Calculated properties

Task: estimate the r2SCAN+rVV10 with HSE06 band edges result for monoclinic Sc2Si2O7 (110) contacted by hexagonal Nb2GaC (0001) (remark: this method failed a lab check: a barrier's change between two metals on one substrate).
Answer: electron injection barrier 1.10 eV and hole injection barrier 5.29 eV

Task: estimate the r2SCAN result for Hf3GeO8 (I-42m, tetragonal).
Answer: r2SCAN electronic dielectric constant 4.52